The (100) surface of MoNb₇ [#123] (outermost layer half a layer of Nb, subsurface Nb₃Mo) was studied in DFT-r2SCAN, where its surface energy σ equals 2.7 J/m^2.
Within DFT-r2SCAN, the (110) surface of C15 Co₂Hf [#227] (outermost layer half a layer of Co, subsurface HfCo) is found to have a surface energy σ of 2.6 J/m^2.
The (101̄1) surface of Y₅Ge₃ [#193] (outermost layer half a layer of Y, subsurface Ge) was studied in DFT-r2SCAN, where its surface energy σ equals 1.4 J/m^2.
The (100) surface of Rh₅RuY₆ [#65] (outermost layer Rh5RuY6, subsurface Rh5RuY6) was studied in DFT-r2SCAN, where its surface energy σ equals 1.5 J/m^2.
Within DFT-r2SCAN, the (021) surface of La2Al2Ge [Cmcm] (ending in La over La and Al) is found to have a surface energy σ of 1.3 J/m^2.
Within r2SCAN+rVV10, the (110) surface of chalcopyrite CdSnAs2 [I-42d] (ending in CdSnAs2 over CdSnAs2) is found to have a surface energy σ of 0.7 J/m^2.
The (211) surface of Ag₂Mg₄Sr [#136] (outermost layer Mg, subsurface MgAg) was studied in DFT-r2SCAN, where its surface energy σ equals 0.8 J/m^2.
Within DFT-r2SCAN, the (100) surface of Ir₃La₂Sb₄ [#62] (outermost layer half a layer of La, subsurface Sb) is found to have a surface energy σ of 0.9 J/m^2.
The (210) surface of Fe₄Zr₄Si₇ [#139] (outermost layer ZrSi₂, subsurface Si) was studied in DFT-r2SCAN, where its surface energy σ equals 2.4 J/m^2.
The (100) surface of ordered W₀.₅Mo₀.₅O₂ [#2] (outermost layer half a layer of Mo, subsurface O) was studied in DFT-r2SCAN, where its surface energy σ equals 2.4 J/m^2.
The (001) surface of BaSn₂O₄H₂ [#11] (outermost layer Sn, subsurface Sn and H) was studied in r2SCAN+rVV10, where its surface energy σ equals 0.3 J/m^2.
Within DFT-r2SCAN, the (010) surface of CuRuF6 [P-1] (ending in F over 2 F) is found to have a surface energy σ of 0.2 J/m^2.
The (001) surface of Sr₂CuP₂O₈ [#12] (outermost layer O, subsurface O and Sr) was studied in DFT-r2SCAN, where its surface energy σ equals 0.4 J/m^2.
Within DFT-r2SCAN, the (100) surface of Ga₂Au₂Sr [#129] (outermost layer Ga2Au2Sr, subsurface Ga2Au2Sr) is found to have a surface energy σ of 0.9 J/m^2.
Within DFT-r2SCAN, the (10-11) surface of kagome FeSn [P6/mmm] (ending in half a plane of Fe over Sn) is found to have a surface energy σ of 1.2 J/m^2.
Within DFT-r2SCAN, the (0001) surface of Al2(SeO4)3 [R-3] (ending in Al over 3 O and 3 O) is found to have a surface energy σ of 0.8 J/m^2.